Calculated properties

- Zn2Rb2O3 (C2/m): G0W0 with the Bethe-Salpeter equation (from r2SCAN) calculated optical gap E_opt from G_0W_0 plus the Bethe-Salpeter equation 3.26 eV, G0W0-BSE energy of the first direct exciton 3.26 eV, calculated electron–hole binding energy counted in the optical gap E_opt 0.40 eV